DFT results

At the r²SCAN+U level, NiGeO3 (Pmma) (remark: has imaginary modes; without LO-TO splitting) shows a highest Γ-point phonon frequency of 854 cm^-1.
According to r²SCAN+U, Na2UF6 (Immm) (remark: without LO-TO splitting) has a highest Γ-point phonon frequency of 498 cm^-1.
At the DFT (r2SCAN) level, SrNi12B6 (R-3m) (remark: without LO-TO splitting) shows a highest Γ-point phonon frequency of 620 cm^-1.
According to r²SCAN+rVV10, SrLaAgTeS2 (Cmcm) (remark: has imaginary modes; without LO-TO splitting) has a highest Γ-point phonon frequency of 255 cm^-1.
At the DFT (r2SCAN) level, SrAgPdF6 (P-31c) (remark: has imaginary modes; without LO-TO splitting) shows a highest Γ-point phonon frequency of 436 cm^-1.
According to r²SCAN+rVV10, LaInS3 (P2_1/m) (remark: without LO-TO splitting) has a highest Γ-point phonon frequency of 359 cm^-1.
At the DFT (r2SCAN) level, MgCd3O4 (Cmmm) (remark: without LO-TO splitting) shows a highest Γ-point phonon frequency of 514 cm^-1.
According to r²SCAN+U, FeCO3 (C2/c) (remark: without LO-TO splitting) has a highest Γ-point phonon frequency of 1409 cm^-1.
According to DFT (r2SCAN), CaPtF6 (P-31c) (remark: without LO-TO splitting) has a highest Γ-point phonon frequency of 641 cm^-1.
According to DFT (r2SCAN), Sc3RhO6 (R-3) (remark: without LO-TO splitting) has a highest Γ-point phonon frequency of 674 cm^-1.
At the r²SCAN+rVV10 level, CsAgNpS3 (Cmcm) (remark: without LO-TO splitting) shows a highest Γ-point phonon frequency of 299 cm^-1.
At the DFT (r2SCAN) level, Ca3(SeO4)(TeO3)2 (P2_1) (remark: without LO-TO splitting) shows a highest Γ-point phonon frequency of 881 cm^-1.